Calculated properties

rVV10 predicts that C16H12S2 [P21] has a formation energy of -0.1 eV per atom.